A-type Gd2O3, +1.5% equibiaxial strain in (10-10) | optB86b-vdW+U+SOC | magnetic moment: 2.78 μB per atom
MgRh4CoGa2 (space group P4/mmm), applied [001]–[110] shear of +1.2% | PBEsol | magnetic moment: 0.39 μB per atom
GdScCu4 (space group Pnnm) | PBEsol | magnetic moment: 1.20 μB per atom
Ag2CoSiTe4 (space group I-42m) | r2SCAN | magnetic moment: 0.37 μB per atom
BaMn2PSb (space group I4mm), magnetic ordering: ferromagnetic | PBEsol+SOC | magnetic moment: 0.68 μB per atom
Cr4AlN3 (space group P63/mmc) | HSE06 | magnetic moment: 1.41 μB per atom
Ca4CoSe5 (space group R-3m) | r2SCAN | magnetic moment: 0.30 μB per atom
VPtSe2Te2 (space group P-6m2) | r²SCAN+rVV10 | magnetic moment: 0.22 μB per atom
Fe2CoPdNi4 (space group P4/mmm) | HSE03 | magnetic moment: 1.47 μB per atom
YbFeIn5 (space group P4/mmm) | LAK (remark: not the ground state; 4f moments left out) | magnetic moment: 0.39 μB per atom
Co2Cu3Au3 (space group P2/m) | r2SCAN | magnetic moment: 0.49 μB per atom
UMn2Sn2 (space group I4/mmm) | HSE06 (remark: not the ground state) | magnetic moment: 2.16 μB per atom